Simulation summary

- α-cristobalite SiO2(101) surface with 4.9 single silanols/nm², etch step (*O)3SiCl + HCl(g) → (*O)2SiCl2 + *OH (HCl breaking the Si-O back bond), simulation cell of 1.63 nm²: r2SCAN+rVV10 (remark: charges from the smooth valence density) partial charge (Bader) on the reacting oxygen at the transition state -1.52 e, partial charge (Bader) on the reacting silicon at the transition state 3.09 e, partial charge (Bader) on the reacting chlorine at the transition state -0.73 e, partial charge (Bader) on the reacting hydrogen at the transition state 0.67 e
- amorphous Al2O3 with 7.2 OH/nm², reaction O-H* + WCl5 → O-WCl4* + HCl at a full inhibitor layer of bis(dimethylamino)dimethylsilane (bound by SiMe2(NMe2)2 + H* → SiC4H12N* + C2H7N; 1.8 per nm²), less one molecule per cell,, A = 1.11 nm² per cell: r2SCAN+rVV10 (remark: one patch of a glass that a learned potential made; the slab has a lower form) Bader net atomic charge of the reacting O at the saddle point -1.25 e, Bader net atomic charge of the reacting H at the saddle point 0.51 e, Bader net atomic charge of the reacting W at the saddle point 2.41 e, Bader net atomic charge of the reacting Cl at the saddle point -0.50 e